First-principles data

Calculations on electron transport in AgMgRhF₆ (P-31c, No. 163) with r²SCAN + spin-orbit coupling (remark: The electrons are so heavy that they may hop rather than move in bands, which the calculation assumes) yield a Seebeck coefficient (1e+18 cm⁻³ doping, 300 K) of -786 μV/K, a Seebeck coefficient (1e+19 cm⁻³ doping, 300 K) of -588 μV/K, a Seebeck coefficient (1e+20 cm⁻³ doping, 300 K) of -389 μV/K and a Seebeck coefficient (1e+21 cm⁻³ doping, 300 K) of -192 μV/K. Calculations on electron transport in Rb₂NaRhF₆ (Fm-3m, No. 225) with HSE06 + spin-orbit coupling yield a Seebeck coefficient (1e+18 cm⁻³ doping, 300 K) of -677 μV/K, a Seebeck coefficient (1e+19 cm⁻³ doping, 300 K) of -478 μV/K, a Seebeck coefficient (1e+20 cm⁻³ doping, 300 K) of -284 μV/K and a Seebeck coefficient (1e+21 cm⁻³ doping, 300 K) of -112 μV/K. With r²SCAN + spin-orbit coupling, we obtain for p-type conduction in Sr₂SnSe₃ (Immm, No. 71) a Seebeck coefficient (1e+18 cm⁻³ doping, 300 K) of 621 μV/K, a Seebeck coefficient (1e+19 cm⁻³ doping, 300 K) of 423 μV/K, a Seebeck coefficient (1e+20 cm⁻³ doping, 300 K) of 228 μV/K and a Seebeck coefficient (1e+21 cm⁻³ doping, 300 K) of 51 μV/K. Calculations on electron transport in Hf₂ZrNiPd₃As₄ (Pm, No. 6) with HSE06 + spin-orbit coupling yield a Seebeck coefficient (1e+18 cm⁻³ doping, 300 K) of -3 μV/K, a Seebeck coefficient (1e+19 cm⁻³ doping, 300 K) of -3 μV/K, a Seebeck coefficient (1e+20 cm⁻³ doping, 300 K) of -6 μV/K and a Seebeck coefficient (1e+21 cm⁻³ doping, 300 K) of -17 μV/K. Calculations on electron transport in Li₂BaMg(PO₄)₂ (P-3, No. 147) with HSE06 + spin-orbit coupling yield a Seebeck coefficient (1e+18 cm⁻³ doping, 300 K) of -400 μV/K, a Seebeck coefficient (1e+19 cm⁻³ doping, 300 K) of -210 μV/K, a Seebeck coefficient (1e+20 cm⁻³ doping, 300 K) of -76 μV/K and a Seebeck coefficient (1e+21 cm⁻³ doping, 300 K) of -60 μV/K. Calculations on p-type conduction in gallium(III) telluride (Cc, No. 9) with r²SCAN + spin-orbit coupling (remark: The undoped crystal's own electrons and holes change the coefficient by 10 μV/K or more up to 10¹⁸ per cm³ at 900 K, and the second set's often at heavier doping and lower temperature too. Those values hang on the gap, and on giving electrons and holes the same relaxation time. r2SCAN usually makes a gap too narrow. HSE06 gives these bands a gap of 1.15 eV) yield a Seebeck coefficient (1e+18 cm⁻³ doping, 300 K) of 385 μV/K, a Seebeck coefficient (1e+19 cm⁻³ doping, 300 K) of 203 μV/K, a Seebeck coefficient (1e+20 cm⁻³ doping, 300 K) of 81 μV/K and a Seebeck coefficient (1e+21 cm⁻³ doping, 300 K) of 33 μV/K. With HSE06 + spin-orbit coupling, we obtain for p-type conduction in alpha-(UO₂)₂(C₂O₄)(OH)₂·2H₂O a Seebeck coefficient (1e+18 cm⁻³ doping, 300 K) of 683 μV/K, a Seebeck coefficient (1e+19 cm⁻³ doping, 300 K) of 485 μV/K, a Seebeck coefficient (1e+20 cm⁻³ doping, 300 K) of 291 μV/K and a Seebeck coefficient (1e+21 cm⁻³ doping, 300 K) of 119 μV/K. With HSE06 + spin-orbit coupling, we obtain for holes in CuAu-ordered InGaP2 (P-4m2) a Seebeck coefficient (1e+18 cm⁻³ doping, 300 K) of 452 μV/K, a Seebeck coefficient (1e+19 cm⁻³ doping, 300 K) of 267 μV/K, a Seebeck coefficient (1e+20 cm⁻³ doping, 300 K) of 123 μV/K and a Seebeck coefficient (1e+21 cm⁻³ doping, 300 K) of 44 μV/K.